First-principles data

- Bi₂CaB₄O₁₀ in P-1: DFT (r2SCAN) effective mass of holes at an angle of 14° to [11−1] 2.2 m_0, hole effective mass m_h* at 17° from the (100) normal 4.7 m_0, m_h* (21° from b) 7.8 m_0
- Pd₆Ba₂SiAs in R-3m: DFT (r2SCAN) stiffness coefficient c11 140 GPa, stiffness coefficient c12 74.3 GPa, stiffness coefficient c13 72.2 GPa, stiffness coefficient c33 129 GPa, stiffness coefficient c44 21.0 GPa, stiffness coefficient c14 -11.7 GPa
- SrTl₂LiBr₅ in Cmc2₁: hybrid DFT (HSE06) calculated smallest direct gap 3.85 eV, calculated E_g (with SOC) 3.53 eV, calculated smallest direct gap including spin–orbit coupling (SOC) 3.55 eV
- Pd₂PbO₄ in I4₁/a: DFT (r2SCAN) R(450 nm) 28 %, R(550 nm) 45 %, R(633 nm) 43 %, R(650 nm) 43 %